Simulation summary

Compound & Space group & Case & Functional & 198 nm refractive index (RI) of the film & Im(ñ) of the film at 198 nm \\
\hline
Ag$_2$CuTaSe$_4$ (silver copper tantalum selenide) & P-42m & gap: HSE06, wavelength: 198, period: 100, width: 30, height: 150 & r2SCAN+rVV10 with the gap of HSE06, with independent particles & 2.03 & 1.17 \\